Computed values

MACE-MPA-0+D3(BJ) (machine-learned potential) predicts that Ba₂SrTi₃O₉ in Cmmm, No. 65 (-2.4% [010] uniaxial strain) has an average volume per atom of 12.4 Å³/atom.